DFT results

Formula, Space group, System, Functional, Result
ordered BeGe₀.₅Si₀.₅P₂, I-42m, Hᵢ, "r²SCAN+rVV10, against HSE06's band edges", formation energy of H_i⁺ at the VBM 0.95 eV
K₂TlBiSe₃, P2₁3, Hᵢ, "the study of a defect (r²SCAN+rVV10, against HSE06's band edges)", formation energy of H_i⁺ at the VBM 0.35 eV
Li3N, Pm-3m, interstitial H, "r²SCAN, against HSE06's band edges", formation energy of H_i⁺ at the VBM -0.95 eV
ZnIr₂S₄, C2/m, Hᵢ, "the study of a defect (r²SCAN, against HSE06's band edges)", formation energy of H_i⁺ at the VBM 0.52 eV; ΔE_f of the defect at midgap under optimal growth conditions for its formation 1.14 eV
HgGaGeI, Pmma, Hᵢ, "r²SCAN+rVV10, against HSE06's band edges", formation energy of H_i⁺ at the VBM 0.85 eV
ordered Hg₀.₂₅Zn₀.₇₅O, Pmn2₁, Hᵢ, "r²SCAN, against HSE06's band edges", formation energy of H_i⁺ at the VBM -1.11 eV
copper germanium sulfide (Cu₂GeS₃), Imm2, Hᵢ, "r²SCAN, against HSE06's band edges", formation energy of H_i⁺ at the VBM 1.22 eV
Ba₆Si₂O, P2₁/c, Hᵢ, "r²SCAN, against HSE06's band edges", formation energy of H_i⁺ at the VBM -0.61 eV
Cu₂SiTe₃, Cc, Hᵢ, "r²SCAN, against HSE06's band edges", formation energy of H_i⁺ at the VBM 1.55 eV
ordered LiTa₀.₅Nb₀.₅O₂, Pm, Hᵢ, "the study of a defect (r²SCAN+rVV10, against HSE06's band edges)", formation energy of H_i⁺ at the VBM 1.95 eV; ΔE_f of the defect at midgap under optimal growth conditions for its formation 2.40 eV
BeWN₂, P6₃mc, Hᵢ, "r²SCAN, against HSE06's band edges", formation energy of H_i⁺ at the VBM 1.91 eV
BaAgTeF, R-3m, Hᵢ, "the study of a defect (r²SCAN+rVV10, against HSE06's band edges)", formation energy of H_i⁺ at the VBM 1.18 eV; ΔE_f of the defect at midgap under optimal growth conditions for its formation 0.37 eV
IrSbTe, P2₁3, Hᵢ, "r²SCAN+rVV10, against HSE06's band edges", formation energy of H_i⁺ at the VBM 0.51 eV
CuMgHgInS4, I-4, interstitial H, "r²SCAN, against HSE06's band edges", formation energy of H_i⁺ at the VBM 0.33 eV
CdIn2SnAs4, I-42m, interstitial H, "r²SCAN, against HSE06's band edges", formation energy of H_i⁺ at the VBM 0.91 eV
ScZnPO, R-3m, interstitial H, "r²SCAN, against HSE06's band edges", formation energy of H_i⁺ at the VBM 1.69 eV